Simulation summary

compound; symmetry; system; functional; remark; result
bare (100)-oriented TiN surface; -; ordered monolayer of the alkyne C12H5F17 (R-C≡CH → RCC* + ½ H2, R = 1H,1H,2H,2H-perfluorodecyl), coverage 3.2 molecules nm⁻², 2 per surface cell; rev-vdW-DF2; this kind of calculation missed its lab check; adlayer thickness from the outermost atom of the uncoated surface to that of the adsorbates, disregarding hydrogen 14.7 Å
reaction Ni(CH2CHCH2)(Cp)* → Ni(Cp)* + CH2CHCH2* on Ni/Si-terminated NiSi(111) precovered with 2.6 Si per nm²; -; 1.16 nm² surface supercell; harmonic transition-state theory on RPBE//rev-vdW-DF2; may be too fast, as any rise to the separated fragments isn't counted; "log10 of the forward rate constant in s⁻¹ at 200 °C 8.3; log10 of the forward rate constant in s⁻¹ at 300 °C 9.2; log10 of the forward rate constant in s⁻¹ at 400 °C 9.8"
GaN; -; phosphorus dopant on a nitrogen site paired with hydrogen in an interstitial position (P(N)–H(i)), spin magnetic moments of 1 and 0 μB in charge states 0 and -1, respectively, metastable in charge state -1; DD-r2SCAN; "one charge is never the lowest (negative U); such values missed their lab check"; emission FWHM at 0 K for hole capture in charge state -1 0.45 eV
cubic Y2O3; Ia-3; Ca on Y's site next to F on O's site, charge -1, spin 1/2, on the Y site with 6 O at a mean 2.28 Å, about C1 symmetry, nucleus: O with 4 Y at 2.21 to 2.30 Å, 4.55 Å from the atom with the most spin; DFT-HSE06; -; "¹⁷O hyperfine coupling (Axx + Ayy + Azz)/3 -15.8 MHz; uniaxial hyperfine constant b of the oxygen-17 nucleus (A∥ = a + 2b) -3.53 MHz; ∫(ρ↑ − ρ↓) dV over the atom's Voronoi cell 0.068 electrons; s-orbital spin population in the atom's PAW sphere 0.002 electrons; Np↑ − Np↓ in the atom's PAW sphere 0.014 electrons"
atomic C adsorbed on Ni-terminated δ-Ni2Si(100) (axes b < a < c) precovered with 5.7 CO per nm²; -; 1.05 nm² cell; RPBE//rev-vdW-DF2; the same calculation in rev-vdW-DF2 missed its lab check on clean surfaces; "ΔE_form (ref. CH4(g) and H2(g)) 3.35 eV; adsorption energy difference from the bare surface (positive if weaker) 0.54 eV"
uncovered (110) face of molybdenum; -; "band of the in-plane vibration of H bonded to three Mo (the higher in wavenumber of 2 such; one mode per cell) at the reacting site before the step NMe2* + H* → HNMe2 (earlier: HNMe2 dissociates at a bond to H), 1.1 nm² supercell"; DFT-PBEsol; not checked against measurements; infrared band strength per cell for out-of-plane polarisation 0.0 km/mol
SiC; P63mc; Si-site In impurity at the basal 90° Shockley partial dislocation with C core, 4H polytype, Burgers vector 1/3⟨1-100⟩, line along ⟨11-20⟩, glide plane (0001), core structure: glide set, with the single-period reconstruction, one defect per 12.3 Å of line; DFT-r2SCAN; -; "shortest interatomic distance to In at the core in charge state -1 2.15 Å; q_Löwdin(In) at the dislocation core, defect charge q = -1 0.68 e; distance from the dislocation core center to the most stable site, q = -1 3.1 Å; excess Voronoi volume, in the undecorated dislocation core, of the lowest-energy site for defect charge -1 6.3 %"
F on N's site near the interface of Si3N4 on the polar faces of GaN; -; 1.2 Å into the GaN from interface 1, the Ga face, (0001), of GaN against Si3N4; DFT-HSE06; "one site in one model; a metastable level; this method missed its lab check"; "defect transition level (+2/+1) above EV of GaN 2.93 eV; defect transition level (+1/0) above EV of GaN 2.31 eV"